Simulation summary

compound	symmetry	system	functional	ionization energy [eV]
SrY2Si3O10	P-1	(010) surface	DFT-r2SCAN	6.1